DFT results

crystal & space group & system & method & remark & result \\
\hline
(111)-oriented silicon with hydrogen surface termination outside the reaction site & - & band of the antisymmetric Si-Cl stretch of Cl bonded to Si (one mode per cell) at the reacting site after the step SiH2Cl2(g) → SiHCl2* + H* (at two neighbouring top atoms (bare Si and bare Si)), in-plane cell area of 1.2 nm² & rev-vdW-DF2 & the product may have lower forms & wave number (harmonic) 532 cm^-1 \\
indium gallium zinc oxide & #10 & Al$_{\mathrm{Ga}}$–V$_{\mathrm{Zn}}$, Ga and Zn ordered in rows, charge -2, C1 symmetry, local vibrational mode: the only one found about its light atoms, mainly a stretch of O-Al & PBEsol at r2SCAN's lattice & its lab check passed, but had no case like this & wave number within the harmonic approximation 774 cm^-1 \\
4H-carborundum & - & B$_{\mathrm{Si}}$–F$_{\mathrm{C}}$, 4H polytype, charge +2, Cs symmetry, local vibrational mode: the 2nd highest of 2, mostly of atoms other than the defect's B and F, in a phonon gap & PBEsol at r2SCAN's lattice & its lab check passed, but had no case like this & wave number within the harmonic approximation 679 cm^-1 \\
gaseous CuF(OH)⁻ & - & singlet, anion of: fluoro(hydroxo)copper & ωB97X-D3(BJ) & - & harmonic frequency 1 of 6 (lowest to highest) 172 cm^-1; harmonic frequency 2 of 6 (lowest to highest) 176 cm^-1; harmonic frequency 3 of 6 (lowest to highest) 472 cm^-1; harmonic frequency 4 of 6 (lowest to highest) 586 cm^-1; harmonic frequency 5 of 6 (lowest to highest) 696 cm^-1; harmonic frequency 6 of 6 (lowest to highest) 3867 cm^-1 \\